Simulation summary

| Formula | Space group | System | Functional | Remark | Energy of substitution [eV] |
|---|---|---|---|---|---|
| Hf4AlC2Sb | P-6m2 | Cd substituting for Sb, 1 in 4 | DFT-r2SCAN | - | 0.0 |
| Ga4NP2As | #6 | substitutional C on the N site (C_N), on 1 of 4 sublattice sites | DFT-HSE06 | doubtful: it includes the strain energy of another functional's geometry | 1.6 |
| CoAg | #156 | substitutional Pb on the Ag site (Pb_Ag) (site 1 of 2), on 1 of 18 sublattice sites | DFT-r2SCAN | doubtful | 0.3 |
| InAl3P2As2 | #1 | substitutional Si on the P site (Si_P) (next to 3 Al and 1 In), on 1 of 12 sublattice sites | PET-OMat-S (machine-learned potential) | - | 1.7 |
| 2H-tungsten diselenide | - | substitutional Rh on the W site (Rh_W), on 1 of 8 sublattice sites | HSE06+D3(BJ) | - | 2.5 |
| Mo4Ni3 | Cmmm | Fe substituting for Mo (15-fold site), 1 in 16 | DFT-PBEsol | - | 0.4 |
| AlB2-type yttrium disilicide | - | substitutional Bi on the Si site (Bi_Si), on 1 of 16 sublattice sites | DFT-r2SCAN | doubtful | 1.9 |
| AuAg5Zn6 | #65 | substitutional Ga on the Zn site (Ga_Zn) (next to 6 Ag and 2 Au), on 1 of 18 sublattice sites | DFT (LDA) | doubtful: it includes the strain energy of another functional's geometry | 0.1 |